Simulation summary

W₅Mo₂C₇ (space group Cm, no. 8) was studied in PET-OMAD-S (machine-learned potential), where its formation energy equals -0.2 eV per atom.

Within MACE-MPA-0 (machine-learned potential), Ba₂HfSi₂O₈ (space group P4bm, no. 100) is found to have a formation energy of -3.3 eV per atom.

Within PBE, YNbO₄ (space group I4̄m2, no. 119) (remark: doubtful: it includes the strain energy of another functional's geometry) is found to have a formation energy of -3.1 eV per atom.

Within rev-vdW-DF2, TaNbW₂Se₈ (space group Pmm2, no. 25) is found to have a formation energy of -0.7 eV per atom.

Within PBEsol, ordered PbS₀.₆Se₀.₄ (space group R3̄m, no. 166) is found to have a formation energy of -0.5 eV per atom.

ZrTiSi2 (space group P21/m) was studied in LAK (remark: doubtful: it includes the strain energy of another functional's geometry), where its formation energy equals -0.8 eV per atom.

Mn₃O₂F₄ (space group P4₂/mnm, no. 136) was studied in PBE+U, where its formation energy equals -2.5 eV per atom.

W₆FeNi (space group Pm3̄, no. 200) was studied in PBEsol (remark: doubtful: it includes the strain energy of another functional's geometry), where its formation energy equals 0.1 eV per atom.

Within SevenNet-0+D3(BJ) (machine-learned potential), Sr₂InTaO₆ (space group C2/m, no. 12) is found to have a formation energy of -2.8 eV per atom.

Within PET-OMAD-S (machine-learned potential), B₆N₅P (space group P6̄2m, no. 189) (remark: doubtful: it includes the strain energy of another functional's geometry) is found to have a formation energy of -0.9 eV per atom.

Nb₃Zr₂N₅ (space group R3̄m, no. 166) was studied in PBE (remark: doubtful: it includes the strain energy of another functional's geometry), where its formation energy equals -1.2 eV per atom.

Li₂FeCoO₄ (space group I4̄m2, no. 119) was studied in PBEsol, where its formation energy equals -1.5 eV per atom.

Sn₂PbSeTe₂ (space group P3̄m1, no. 164) was studied in TPSS (remark: doubtful: it includes the strain energy of another functional's geometry), where its formation energy equals -0.4 eV per atom.

Hf₃Co₄Ni₂Si₆ (space group C2/m, no. 12) was studied in PBEsol, where its formation energy equals -0.8 eV per atom.

TaW (space group Pm3̄m, no. 221) was studied in PBE, where its formation energy equals -0.1 eV per atom.

Within PBEsol, Be₃ZnO₃Te (space group Pm, no. 6) is found to have a formation energy of -1.7 eV per atom.

Within r²SCAN+rVV10, CdGa₅P₄ (space group R3m, no. 160) (remark: doubtful: it includes the strain energy of another functional's geometry) is found to have a formation energy of -0.3 eV per atom.

Measurements on TaC (cubic, Fm-3m) find a formation enthalpy of -0.7395 eV/atom (298 K). TaC (space group P6₃/mmc, no. 194) (B4-type starting model) was studied in MACE-MPA-0 (machine-learned potential), where its formation energy equals -0.5 eV per atom.

ordered Ge₀.₂Si₀.₈C (space group I4̄m2, no. 119) was studied in PBEsol, where its formation energy equals -0.1 eV per atom.

Within PET-OMAD-S (machine-learned potential), ordered Cd₀.₁₂₅Zn₀.₈₇₅Te (space group R3m, no. 160) is found to have a formation energy of -0.4 eV per atom.

SbScSeTe₂ (space group R3m, no. 160) was studied in LDA, where its formation energy equals -0.8 eV per atom.

YGaO3 (space group P63/mmc) was studied in PBEsol, where its formation energy equals -2.8 eV per atom.

Within PBE, InGaZnO₄ (space group R3m, no. 160) is found to have a formation energy of -1.6 eV per atom.

Within PBEsol, BaInBi (space group I4₁md, no. 109) is found to have a formation energy of -0.6 eV per atom.